Computed values

| formula | symmetry | case | method | magnetization M [μ_B/atom] |
|---|---|---|---|---|
| NpOs₂Si₂ (100) | I4/mmm, No. 139 | film 6.2 angstroms in thickness | DFT-LDA | 0.76 |